At the DFT-PBEsol level, Co2Si-type Ni2Ge shows a density of electronic states g(E) within roughly 0.4 eV on either side of the Fermi level of 0.496 states/eV per atom.